r2SCAN meta-GGA run on GaSc2Mg in P4/mmm, tetragonal finished: c-axis resistivity–mean free path product = 11.64 10⁻¹⁶ Ω m²
r2SCAN meta-GGA run on Sc2LaNO2 in P-3m1, trigonal finished: c-axis resistivity–mean free path product = 33.07 10⁻¹⁶ Ω m²
GGA-PBEsol run on discandium carbide (Sc2C) in I41/amd, tetragonal finished: c-axis resistivity–mean free path product = 30.98 10⁻¹⁶ Ω m²
r2SCAN meta-GGA run on InAuAg2 in R3m, rhombohedral, on the lattice of Ag2ZnIn finished: c-axis resistivity–mean free path product = 11.72 10⁻¹⁶ Ω m²
r2SCAN meta-GGA run on Ag2MgBaSi in I-4m2, tetragonal, on the lattice of BaMgAg2Al finished: c-axis resistivity–mean free path product = 33.92 10⁻¹⁶ Ω m²
GGA-PBEsol run on LaPd2Al3 in P6/mmm finished: c-axis resistivity–mean free path product = 14.86 10⁻¹⁶ Ω m²
GGA-PBEsol run on Si2CGe in P3m1, +0.8% biaxial strain in the (0001) plane finished: c-axis resistivity–mean free path product = 53.04 10⁻¹⁶ Ω m², total energy per atom referenced to zero strain = 0.984 meV/atom, mean in-plane normal stress in the tension-positive convention = 1.425 GPa
GGA-PBEsol run on Ni2Lu2GeSi in P-6m2, hexagonal, on the lattice of La2Ni2GeSi finished: c-axis resistivity–mean free path product = 20.73 10⁻¹⁶ Ω m²
SOGGA11 run on Al2CuIr in P-6m2, hexagonal, on the lattice of NiCuAl2 finished: c-axis resistivity–mean free path product = 6.733 10⁻¹⁶ Ω m²
r2SCAN meta-GGA run on ZnTiTa in P4/nmm finished: c-axis resistivity–mean free path product = 30.30 10⁻¹⁶ Ω m²
GGA-PBEsol run on Al3Pd2Ba in P6/mmm, hexagonal, on the lattice of BaCu2Al3 finished: c-axis resistivity–mean free path product = 8.604 10⁻¹⁶ Ω m²
GGA-PBEsol run on La3Sb2Te in P-3m1, trigonal, on the lattice of Y3Sb2Te finished: c-axis resistivity–mean free path product = 23.25 10⁻¹⁶ Ω m²
GGA-PBEsol run on NiLaGe in P4/nmm, tetragonal, on the lattice of LaRuGe finished: c-axis resistivity–mean free path product = 29.51 10⁻¹⁶ Ω m²
GGA-PBEsol run on Pt2Al3 in I4/mmm finished: c-axis resistivity–mean free path product = 55.20 10⁻¹⁶ Ω m²
r2SCAN meta-GGA run on GaZnTaGe in I-4m2, tetragonal finished: c-axis resistivity–mean free path product = 24.45 10⁻¹⁶ Ω m²
r2SCAN meta-GGA run on CuMgCa in P4/nmm, tetragonal finished: c-axis resistivity–mean free path product = 18.18 10⁻¹⁶ Ω m²
r2SCAN meta-GGA run on GaGe5 in P-3m1, trigonal finished: c-axis resistivity–mean free path product = 6.531 10⁻¹⁶ Ω m²
r2SCAN meta-GGA run on AuTa in P4/mmm, tetragonal, 3 + 3 superlattice finished: c-axis resistivity–mean free path product = 23.39 10⁻¹⁶ Ω m²
r2SCAN meta-GGA run on GaPtLaMg2 in I4mm, tetragonal finished: c-axis resistivity–mean free path product = 16.88 10⁻¹⁶ Ω m²
r2SCAN meta-GGA run on Au2B in P63/mmc, hexagonal finished: c-axis resistivity–mean free path product = 8.365 10⁻¹⁶ Ω m²
GGA-PBEsol run on TiTaSi in P4/nmm finished: c-axis resistivity–mean free path product = 22.32 10⁻¹⁶ Ω m²
GGA-PBEsol run on Mg5In in P4/mmm, tetragonal finished: c-axis resistivity–mean free path product = 9.895 10⁻¹⁶ Ω m²
r2SCAN+rVV10 run on YHfB4 in P6/mmm finished: c-axis resistivity–mean free path product = 15.52 10⁻¹⁶ Ω m²
r2SCAN meta-GGA run on GaAuLa4 in P4/mmm, tetragonal finished: c-axis resistivity–mean free path product = 21.56 10⁻¹⁶ Ω m²